unsupported 8-cation-layer (011) slab cleaved from ferroelectric o-HfO2 (Pca21), polar c direction, ε∥ = -3% (biaxial), each 35 Å² cell carrying 1 extra OH⁻ on its positive surface and 1 extra H⁺ on its negative surface by one-shot HSE06 on r²SCAN+rVV10 orbitals and geometries (remark: not checked against measurements; it may have no barrier to the lower form; sensitive to the arrangement of H; only metastable; the k-mesh can miss a band edge) → ionization energy at the positive polar face 7.57 eV, ionization potential of the negatively polarized surface 6.89 eV, electron affinity (EA) on the face with positive polarisation charge 2.02 eV, electron affinity (EA) on the face with negative polarisation charge 1.34 eV, computed bandgap (counting any surface states) 5.55 eV
perovskite AgTaO3, stress-free, space group R-3c, pseudocubic axes a ≤ b ≤ c by r²SCAN+rVV10 (remark: not checked against measurements) → mean angle subtended at a shared anion by adjacent octahedral cations 160.6 °, largest departure of a unit-cell angle from 90° 0.7 °
amorphous Al2O3 with a surface OH density of 7.2 nm⁻², Cl atom (bonded to Si; one of 2 alike) of intact adsorbed SiCl2, θ = 0.90 nm⁻² by r²SCAN ΔSCF on r²SCAN+rVV10 geometries (remark: its lab check passed, but had no case like this; one small patch, and a learned potential made the glass; the surface is metastable, as it has a lower form; at best metastable, as a reacted form is lower; a bond of the surface opens) → binding energy Eb of the chlorine 2p3/2 level with respect to the vacuum level of the surface without adsorbates (calibrated to one measured line) 203.87 eV
cerium-doped Hf0.25Zr0.75O2, monoclinic P21/c polymorph, 3.12% cation-site doping, zero stress, one Zr24Hf7CeO64 special quasirandom structure (SQS) by r²SCAN+rVV10 (remark: not checked against measurements) → bulk modulus K (VRH) 168 GPa, G_VRH 93 GPa
isolated neutral B–Ne diatomic system, energetically lowest electronic state obtained by scalar-relativistic r²SCAN → energy of the highest occupied orbital at an internuclear distance of 0.6 Å -2.61 eV, energy of the highest occupied orbital at an internuclear distance of 0.7 Å -2.17 eV, energy of the highest occupied orbital at an internuclear distance of 0.8 Å -2.28 eV, energy of the highest occupied orbital at an internuclear distance of 0.9 Å -2.54 eV, energy of the highest occupied orbital at an internuclear distance of 1 Å -2.88 eV, energy of the highest occupied orbital at an internuclear distance of 1.1 Å -3.20 eV
MFM capacitor at 0 V (ferroelectric: Pca21 Hf0.5Zr0.5O2 (111), both electrodes: N-terminated VN (111)), 6 cation layers, ordered alloy, rock-salt VN strained to match the film, abrupt interfaces, single domain, polarization referenced to cubic fluorite by PBEsol with a finer k-mesh on r²SCAN+rVV10 geometries (remark: the same calculation in HSE06 missed its lab check; the electrode is strained by up to 6.9%; an electrode reconstructed) → Schottky barrier for electrons ΦBn (P away from the contact) 1.40 eV, Φn (P pointing toward the interface) 1.29 eV, hole barrier height for polarization directed away from the interface 2.60 eV, hole SBH at the interface on the head side of the polarization vector 2.72 eV
4H-SiC(000-1) that is otherwise covered with H, reaction SiHCl(g) → SiHCl* (addition to dangling bonds; one Si atom bonds to the bare site) at a bare C atom, H on an adjacent C, 0.98 nm² surface cell by r²SCAN+rVV10 → ΔE_ZPE of the product state, referenced to the separated reactants 0.10 eV
amorphous In-Ga oxide (In:Ga = 1:1), O atom (bonded to 3 Ga; 2.98 Å from the defect) at an O vacancy (charge +2; the missing O was bonded to 1 In and 2 Ga; nearest metals Ga at 2.3 Å, Ga at 2.3 Å, Ga at 2.6 Å, Ga at 2.8 Å and In at 3.1 Å) by LAK on r²SCAN geometries (remark: such values missed their lab check; a learned potential made the glass) → C_Q (e²qQ/h) of ¹⁷O 5.89 MHz
monolayer MoSe2 on a polar monolayer of α-In2Se3-type Ga2Se3, 2×2 on √3×√3 cells, rotated by 30°, the polar layer strained to fit, the polar layer's dipole towards MoSe2, which lies on its fourfold side by optB86b-vdW (remark: not checked against measurements) → valence band offset (MoSe2 VBM minus polar-layer VBM) -0.398 eV, valence band edge Ev of MoSe2 referenced to the vacuum level beneath the polar layer -6.536 eV
HfO2 (polar orthorhombic Pca2₁) doped with Y on 6.25% of the cation sublattice and charge-balanced by vacancies on 1.56% of O sites, Hf30Y2O63 SQS (one configuration), (001) film, in-plane strain +2% biaxial, single domain, long axis labelled 1, polarization axis labelled 3 with its sense taken from the fluorite parent by r²SCAN+rVV10 (remark: not checked against measurements) → clamped-film piezoelectric coefficient d33,f along the film normal -5.54 pm/V
Nb4O5 (P42/nmc) by rev-vdW-DF2 (remark: not checked against measurements; open d shells are described poorly without a U) → Gibbs free energy of formation at 200 °C from solid Nb and O2 gas at 1 bar (harmonic approximation) -2.046 eV per atom, Gibbs free energy of formation at 300 °C from solid Nb and O2 gas at 1 bar (harmonic approximation) -1.991 eV per atom, Gibbs free energy of formation at 400 °C from solid Nb and O2 gas at 1 bar (harmonic approximation) -1.935 eV per atom
zinc-blende BAs, B monovacancy, spin-polarized, total moment 1 μB at charge state -2 and 0 μB at charge state -3 by HSE → trap level Et − Ev (-2/-3) 1.54 eV, trap depth Ec − Et (-2/-3) 0.28 eV
first transition state in the aqueous oxidation of the Ge-Si bond of Ge(SiH3)F2-SiH3 (a cluster model of SiGe) by H2O2, 3 further explicit waters, etchant at 1 mol/L, multistep oxidation; at this point: Si-O forms, Ge-Si breaks and H transfer by B3LYP-D4/C-PCM → Ge–Si(leaving group) distance 2.845 Å, imaginary-mode frequency νi (magnitude) 412 cm-1
the gas-phase dissociative electron attachment e⁻ + GeMe3(NCO) → GeMe3⁻ + NCO by PBE0-D3(BJ)//ωB97X-D3(BJ) (remark: not checked against measurements) → thermochemical threshold at 0 K 3.38 eV
atomic O on the Al-terminated γ-TiAl(110) surface, indices of the four-atom cell, 1.5 O atoms/nm², most stable site by rev-vdW-DF2 (remark: this method missed its lab check on pure metals) → E_ads(O) vs. H2O(g) − H2(g) (exothermic if < 0) -2.05 eV
Mn solute at the Σ19(116)[1-10] symmetric tilt GB in bcc Mo, solute in place of Mo, solute density per area 1.63 nm⁻² by r²SCAN + Landauer transport (remark: this method missed its lab check on pure metals' clean boundaries; what a magnetic solute adds depends strongly on the functional; the functionals differ on the solute's moment; may not be converged) → specific resistance, ↑ spin channel only 1.63 fΩ m², spin-down resistance-area product 1.65 fΩ m²